When the (100) triclinic Rh4SnBi4Sb3 surface in No. 1 is calculated with learned potential, on a structure that it relaxed and DFT didn't, the adsorption energy of O by a learned potential, on a structure that it relaxed and DFT didn't is 1.02 eV, the adsorption energy of OH by a learned potential, on a structure that it relaxed and DFT didn't is 0.14 eV and the adsorption energy of O less that of OH by a learned potential, on a structure that it relaxed and DFT didn't is 0.88 eV.
We ran learned potential, on a structure that it relaxed and DFT didn't on the (001) tetragonal ZrTaS surface in No. 129 (slab: large) and found that its adsorption energy of O by a learned potential, on a structure that it relaxed and DFT didn't is 1.28 eV.